[r2SCAN] TiVO4 (Cmmm): near-Fermi-level density of states (DOS, window half-width ≈ 0.4 eV) = 0.376 states/eV per atom, spin polarisation of the electronic states near the Fermi level = 99.68 %, largest local magnetic moment (spin contribution) = 1.039 μ_B
[r2SCAN] Cd11Ba (I41/amd), In_Cd (site 2 of 3), 1 in every 22 substituted: near-Fermi-level density of states (DOS, window half-width ≈ 0.4 eV) = 0.309 states/eV per atom
[PBEsol] NbTaTiC3 (Pm), neutral O_i, 24-atom host supercell: near-Fermi-level density of states (DOS, window half-width ≈ 0.4 eV) = 0.307 states/eV per atom
[PBEsol] AgPtCu (P3m1), Au substituting for Pt, 25% Au: near-Fermi-level density of states (DOS, window half-width ≈ 0.4 eV) = 0.399 states/eV per atom
[PBE+U] tetragonal rutile vanadium dioxide, Bi_V, 25% Bi-doped: near-Fermi-level density of states (DOS, window half-width ≈ 0.4 eV) = 0.160 states/eV per atom, spin polarisation of the electronic states near the Fermi level = 14.94 %, cell spin magnetic moment = 2.828 μ_B, largest local magnetic moment (spin contribution) = 1.038 μ_B
[LDA] FePt3 (P4/mmm), Al_Fe, 1 in every 8 substituted: near-Fermi-level density of states (DOS, window half-width ≈ 0.4 eV) = 0.955 states/eV per atom, spin polarisation of the electronic states near the Fermi level = -2.85 %, cell spin magnetic moment = 4.133 μ_B, largest local magnetic moment (spin contribution) = 3.079 μ_B
[WC] PbAuY (F-43m), neutral Au_Y, 24-atom host supercell: near-Fermi-level density of states (DOS, window half-width ≈ 0.4 eV) = 0.304 states/eV per atom
[r2SCAN] CrTiC2 (R-3m), Ta_Ti, 1 in every 7 substituted: near-Fermi-level density of states (DOS, window half-width ≈ 0.4 eV) = 0.495 states/eV per atom
[PBE] Au6Cu (R-3m), neutral Au-on-Cu antisite, 28-atom cell: near-Fermi-level density of states (DOS, window half-width ≈ 0.4 eV) = 0.288 states/eV per atom
[RPBE] Nb3CN2 (P-6m2), neutral N interstitial, 24-atom cell: near-Fermi-level density of states (DOS, window half-width ≈ 0.4 eV) = 0.235 states/eV per atom
[r2SCAN] AlMgB4 (Immm), Hg_Al, 1 in every 4 substituted: near-Fermi-level density of states (DOS, window half-width ≈ 0.4 eV) = 0.158 states/eV per atom
[PBE] AlCu (P4/mmm), neutral Cu vacancy, under +1.5% of biaxial strain in the (001) plane, 32-atom cell: near-Fermi-level density of states (DOS, window half-width ≈ 0.4 eV) = 0.300 states/eV per atom
[PBEsol] Mo2CuAl5 (P4/mmm): near-Fermi-level density of states (DOS, window half-width ≈ 0.4 eV) = 0.199 states/eV per atom
[WC] Ta2NbSi6 (C222), neutral Ta-on-Si antisite (next to 3 Nb, 9 Si and 2 Ta), 36-atom cell: near-Fermi-level density of states (DOS, window half-width ≈ 0.4 eV) = 0.331 states/eV per atom
[PBEsol] beta-brass (ZnCu) (Pm-3m), Li_Zn, 12.5% Li-doped (remark: doubtful: the k-mesh, or the interpolation on it, may be too coarse): near-Fermi-level density of states (DOS, window half-width ≈ 0.4 eV) = 0.277 states/eV per atom
[PBEsol] RuCuAl4 (I422), Zn substituting for Cu, 1 in 4: near-Fermi-level density of states (DOS, window half-width ≈ 0.4 eV) = 0.484 states/eV per atom
[PBE] Ti3Hf2N5 (R-3m), C_N (next to 6 Hf), 20% C-doped: near-Fermi-level density of states (DOS, window half-width ≈ 0.4 eV) = 0.372 states/eV per atom
[PBE] TaNbN2Br2 (P3m1): near-Fermi-level density of states (DOS, window half-width ≈ 0.4 eV) = 0.448 states/eV per atom
[rev-vdW-DF2] ZrPtS2Te2 (Pm): near-Fermi-level density of states (DOS, window half-width ≈ 0.4 eV) = 0.247 states/eV per atom
[vdW-DF-C09] MoZrN2 (P-6), Pb_Zr (3-fold site), 11.1% Pb-doped: near-Fermi-level density of states (DOS, window half-width ≈ 0.4 eV) = 0.290 states/eV per atom
[PBEsol] NaCl-type hafnium carbide: near-Fermi-level density of states (DOS, window half-width ≈ 0.4 eV) = 0.136 states/eV per atom
[LDA] titanium diantimonide (I4/mcm), neutral Ti_i, 24-atom host supercell: near-Fermi-level density of states (DOS, window half-width ≈ 0.4 eV) = 0.616 states/eV per atom
[PBEsol] MoWC (P21212), P_C (next to 2 Mo and 4 W), 25% P-doped (remark: doubtful: the average over energy may be far from the value at the Fermi level itself, and can even change the other way): near-Fermi-level density of states (DOS, window half-width ≈ 0.4 eV) = 0.561 states/eV per atom
[PBEsol] TiHfC2 (R-3m), Nb_Ti, 1 in every 7 substituted: near-Fermi-level density of states (DOS, window half-width ≈ 0.4 eV) = 0.175 states/eV per atom